{"formula": "hexagonal Mn6GaBi", "sg": "P-6m2, no. 187", "xc": "PET-OMat-S (machine-learned potential)", "elastic constant C44 [GPa]": 39.80}
{"formula": "wurtzite mercuric sulfide", "experimental value": "HgS (cinnabar, P3121): longitudinal speed of sound = 2.4 km/s, transverse speed of sound = 1.27 km/s; HgS (phase not stated): Debye temperature = 152 K (calorimetric, extrapolated to 0 K)", "xc": "PBE", "remark": "doubtful", "elastic constant C44 [GPa]": 12.87, "Poisson's ratio (Hill average)": 0.363, "longitudinal speed of sound in a polycrystal [km/s]": 3.131, "transverse speed of sound in a polycrystal [km/s]": 1.452, "elastic Debye temperature [K]": 162.2}
{"formula": "trigonal Sc2InGaO6", "sg": "P-3m1, no. 164", "xc": "SevenNet-0 (machine-learned potential)", "elastic constant C44 [GPa]": 54.08}
{"formula": "trigonal Co7Pd3", "sg": "P3m1, no. 156", "xc": "PET-OMat-S (machine-learned potential)", "elastic constant C44 [GPa]": 67.02}
{"formula": "rock-salt TaC", "sg": "Fm-3m", "experimental value": "C44 = 153 GPa (B1, single crystal, ultrasonics), Poisson's ratio = 0.24 (face centered cubic), Debye temperature = 459 K (NaCl type, 298 K, diffraction, X-ray Debye-Waller factors)", "xc": "PBEsol", "elastic constant C44 [GPa]": 182.7, "Poisson's ratio (Hill average)": 0.227, "longitudinal speed of sound in a polycrystal [km/s]": 6.693, "transverse speed of sound in a polycrystal [km/s]": 3.977, "elastic Debye temperature [K]": 590.1}
{"formula": "rhombohedral Cd2SSe", "sg": "R-3m, no. 166", "xc": "PBEsol", "elastic constant C44 [GPa]": 38.31, "Poisson's ratio (Hill average)": 0.308, "longitudinal speed of sound in a polycrystal [km/s]": 4.291, "transverse speed of sound in a polycrystal [km/s]": 2.258, "elastic Debye temperature [K]": 272.7}
{"formula": "rhombohedral CdZnHf2O6", "sg": "R3, no. 146", "xc": "MACE-MPA-0 (machine-learned potential)", "elastic constant C44 [GPa]": 19.57, "Poisson's ratio (Hill average)": 0.386, "longitudinal speed of sound in a polycrystal [km/s]": 4.771, "transverse speed of sound in a polycrystal [km/s]": 2.060, "elastic Debye temperature [K]": 297.3}
{"formula": "BiTe", "sg": "P-3m1", "xc": "PBE+D3", "elastic constant C44 [GPa]": 31.97, "Poisson's ratio (Hill average)": 0.232}
{"formula": "trigonal PtCuSn2", "sg": "P-3m1, no. 164", "xc": "PET-OMat-S (machine-learned potential)", "elastic constant C44 [GPa]": 38.00, "Poisson's ratio (Hill average)": 0.391, "longitudinal speed of sound in a polycrystal [km/s]": 3.550, "transverse speed of sound in a polycrystal [km/s]": 1.500, "elastic Debye temperature [K]": 185.7}
{"formula": "hexagonal HfSiC2", "sg": "P63mc, no. 186", "xc": "SevenNet-l3i5 (machine-learned potential)", "elastic constant C44 [GPa]": 33.49}
{"formula": "tetragonal Sr2ZrPbO6", "sg": "P4/mmm, no. 123", "case": "same cell size and shape as Ba2ZrPbO6", "xc": "MACE-MPA-0+D3(BJ) (machine-learned potential)", "elastic constant C44 [GPa]": 55.48, "Poisson's ratio (Hill average)": 0.256, "longitudinal speed of sound in a polycrystal [km/s]": 5.716, "transverse speed of sound in a polycrystal [km/s]": 3.273, "elastic Debye temperature [K]": 433.0}
{"formula": "rhombohedral Cd3Hg2S4Se", "sg": "R3m, no. 160", "xc": "Stillinger-Weber (force field)", "elastic constant C44 [GPa]": 28.42, "Poisson's ratio (Hill average)": 0.281, "longitudinal speed of sound in a polycrystal [km/s]": 4.110, "transverse speed of sound in a polycrystal [km/s]": 2.268, "elastic Debye temperature [K]": 255.7}